First-principles data

Crystal & Space group & Case & Functional & Remark & Result \\
\hline
LiY3Si2O8F2 & C2/c & - & DFT (r2SCAN) & - & frequency of the highest polar LO mode 1026 cm-1 \\
GaV$_2$O$_5$ & C2/c, #15 & - & r2SCAN+U & - & Ga-projected ⟨ω$_{ph}$⟩ 266 cm-1; V-projected ⟨ω$_{ph}$⟩ 276 cm-1; O-projected ⟨ω$_{ph}$⟩ 454 cm-1 \\
YAuO3 & Pbcm & electrons & HSE06 + SOC & - & thermopower S with 1e+18 carriers/cm³ at 600 K -790 uV/K; thermopower S with 1e+19 carriers/cm³ at 600 K -592 uV/K; thermopower S with 1e+20 carriers/cm³ at 600 K -393 uV/K; thermopower S with 1e+21 carriers/cm³ at 600 K -195 uV/K \\
α-copper(II) orthovanadate & - & T = 300 K & DFT (r2SCAN) & - & lattice heat conductivity 3.9 W/m-K; κ$_{lat}$ without phonon-isotope scattering 3.9 W/m-K; lattice thermal conductivity including grain-boundary scattering (100 nm grains) 3.1 W/m-K; thermal diffusivity of the lattice 1.5 mm²/s; isochoric volumetric heat capacity 2.59 MJ/(m³ K); anharmonic phonon linewidth as a percentage of phonon frequency (weighted by heat capacity) 2.5 \\
Lu2CAt2 & P-3m1 & at 300 K & r2SCAN+rVV10 & - & 3rd-order/2nd-order force ratio in percent for thermal displacements with classical statistics 16; % of heat-carrying phonon scattering from 4ph processes 6; percentage of lattice thermal conductivity from wave-like tunnelling 2 \\
scacchite (manganese(II) chloride) & - & - & r2SCAN+U+rVV10 & - & per-axis rms displacement of Mn atoms from equilibrium at 0 K 0.053 angstrom; per-axis rms displacement of Cl atoms from equilibrium at 0 K 0.058 angstrom \\
CaZn2WN4 & Pmn21 & - & DFT (r2SCAN) & signs depend on the cell's orientation & piezo constant e15 0.05 C m⁻²; piezo constant e24 0.56 C m⁻²; piezo constant e31 0.33 C m⁻²; piezo constant e32 0.18 C m⁻²; piezo constant e33 -0.84 C m⁻² \\
Gd$_3$ScO$_6$ & R$\bar{3}$, #148 & - & DFT (r2SCAN) & without LO-TO splitting & highest phonon wavenumber at q = 0 (without LO–TO splitting) 616 cm-1 \\